Calculated properties

According to ωB97M-V/SMD//B3LYP-D4, aqueous Cd(OH)(H2O)2-SH (before any attack on the bond shown by the dash) has a WBI(Cd–S_leaving) of 0.43, an intrinsic atomic orbital partial charge on the central cadmium atom of 1.44 e, an IAO partial charge of the leaving sulfur atom of -0.80 e, a highest occupied orbital eigenvalue ε_H of -8.854 eV and a LUMO level (possibly a diffuse orbital) of 0.492 eV.